Computed values

Formula  Symmetry  Case  Method  Remark  O 1s BE shift referenced to the same crystallographic site in the pristine host [eV]  O 1s BE shift referenced to the mean over O sites in the pristine host [eV]  O 1s BE shift due to initial-state effects, relative to the same lattice site in the pristine bulk [eV]  ΔEB(O 1s) due to final-state effects (vs. the same site in the pristine host) [eV]
InGaZnO4 (indium gallium zinc oxide)  P2/m, no. 10  oxygen–zinc divacancy (VO–VZn), Ga and Zn ordered in rows, charge 0, on the O site with 2 Ga at 1.88 to 2.15 Å and 2 Zn at 1.97 Å, atom: O with 2 Ga at 1.83 Å and 1 Zn at 2.14 Å, 2.1 Å from the defect  r²SCAN ΔSCF  such values missed their lab check  -0.90  -0.63  -0.97  0.07